1. Rb₄N₂Cl₃ [C2/c]: r²SCAN+rVV10 magnetic moment at the N site 0.15 μB